Simulation summary

| formula | symmetry | functional | remark | result |
|---|---|---|---|---|
| Y2Zn16Si | R3m | r2SCAN | - | mean Bader basin volume V_Bader of Y 16.3 Å^3; mean Bader basin volume V_Bader of Zn 15.2 Å^3; mean Bader basin volume V_Bader of Si 19.4 Å^3 |
| Mg1 Nb1 Pd4 | C2/m, No. 12 | r2SCAN | - | K0 161 GPa |
| Mn2 Ni1 S4 | Fd3̄m, No. 227 | r2SCAN | - | mean Bader charge on nickel atoms 0.65 e; mean Bader charge on manganese atoms 1.32 e; mean Bader charge on sulfur atoms -0.82 e |
| TiPt3 | Pmmn | r2SCAN | - | reflectance dip wavelength 680 nm; reflectance at the dip 55 % |
| Ca2 O8 Ru3 | C2/m, No. 12 | r²SCAN shifted to the HSE06 gap | - | index of refraction for 589 nm light polarized perpendicular to the bc-plane 2.25; nb(589 nm) 3.50; n (E ∥ c, λ = 589 nm) 5.95 |
| Ni2 Se2 Te1 V1 | P2₁/m, No. 11 | r²SCAN+rVV10 | metallic, and in good metals electrons carry most of the heat | B/G ratio 1.63; longitudinal wave speed cL 3.05 km/s; vt 1.77 km/s; average speed of sound 1.97 km/s; Debye temperature (ΘD) 215 K; κL,min 0.50 W/(m·K) |
| Ba3 N2 Sb2 Sr3 | P6₃/mmc, No. 194 | r²SCAN+rVV10 | - | nearest-neighbour bond length d(Sr–N) 2.58 Å; nearest-neighbour bond length d(Ba–N) 2.68 Å; nearest-neighbour bond length d(Ba–Sb) 3.71 Å; nearest-neighbour bond length d(Sr–Sb) 3.71 Å |
| As1 Cs1 K1 P2 | Fmmm, No. 69 | r²SCAN+rVV10 | - | hole mass along the b-axis 0.56 mₑ; mh* along a 1.3 mₑ; hole mass parallel to the c-axis 2.8 mₑ |
| Ca2 In3 Ir2 Zn1 | Cm, No. 8 | r2SCAN | - | C44 57.9 GPa; C55 33.8 GPa; C66 30.5 GPa; C15 -3.6 GPa; C25 -2.0 GPa; C35 -7.1 GPa |
| Ir1 Sn1 Zn1 | P4/nmm, No. 129 | r2SCAN | - | absorption cross section per unit volume of a small sphere in water from 400 to 700 nm 11 μm²/μm³; absorption cross section per unit volume of a small sphere in water from 700 to 1350 nm 8.5 μm²/μm³ |
| Ba2Pb2Cu2TaO8Cl | P4/mmm | r2SCAN | - | energy above the convex hull 6 meV/atom; cohesive energy Ec 5.21 eV/atom; volumetric mass density 7.83 g/cc; formation enthalpy with spin-orbit coupling -2.082 eV/atom |
| BaB6 | Pm-3m | r2SCAN | - | PDOS(EF) of barium 5d orbitals per eV per atom of Ba 0.012; PDOS(EF) of boron 2p orbitals per eV per atom of B 0.009 |
| Cl18 Cs1 Gd1 Nb6 | R3, No. 146 | r²SCAN+rVV10 | - | energy above the convex hull 0.0 meV/atom; cohesive energy Ec 4.53 eV/atom; volumetric mass density 3.82 g/cc |
| Zr2Ti3Co4 | P21/c | r2SCAN | - | mean Bader basin volume V_Bader of Zr 14.8 Å^3; mean Bader basin volume V_Bader of Ti 10.6 Å^3; mean Bader basin volume V_Bader of Co 18.3 Å^3 |
| Au1 Na1 S3 | C2/c, No. 15 | r²SCAN + spin-orbit coupling | - | bandgap (r2SCAN, SOC included) 1.66 eV |
| Pd14 Rh1 Sb1 | Amm2, No. 38 | r2SCAN | - | mean Bader basin volume V_Bader of Rh 15.1 Å^3; mean Bader basin volume V_Bader of Pd 15.1 Å^3; mean Bader basin volume V_Bader of Sb 15.9 Å^3 |
| Ca1 Li2 O7 P2 | R32, No. 155 | r2SCAN | - | average volume per atom 13.3 Å³ per atom |
| Mg1 O10 V4 | P1̄, No. 2 | r²SCAN+U | - | opposite-spin valence band edge below the VBM 1.55 eV; E_CBM(opposite spin) − E_CBM 0.13 eV |
| Au2 Ba1 In1 Mg1 | I4̄m2, No. 119 | r2SCAN | - | ΔHf -0.66 eV/atom |
| Ca2 N2 Zn1 | C2/m, No. 12 | r2SCAN | - | C44 22.1 GPa; C55 22.9 GPa; C66 39.5 GPa; C15 9.0 GPa; C25 -5.4 GPa; C35 17.3 GPa |
| Mo3 Sc4 | Cmme, No. 67 | r2SCAN | - | average volume per atom 20.2 Å³ per atom |
| Pd1 Zn2 Zr1 | P2₁/m, No. 11 | r2SCAN | - | average volume per atom 16.4 Å³ per atom |
| Zr13Fe2 | P-1 | r2SCAN | metallic, and in good metals electrons carry most of the heat | B/G ratio 2.59; longitudinal wave speed cL 4.57 km/s; vt 2.31 km/s; average speed of sound 2.59 km/s; Debye temperature (ΘD) 277 K; κL,min 0.66 W/(m·K) |
| As3 Sc1 Sr3 | Cmce, No. 64 | r²SCAN+rVV10 | - | electric field gradient Vzz at Sc 2.75 ×10²¹ V/m²; asymmetry parameter η of the Sc EFG tensor 0.19; absolute value of the nuclear quadrupole coupling constant of scandium 14.6 MHz; frequency of the uppermost Sc NQR line 3.12 MHz |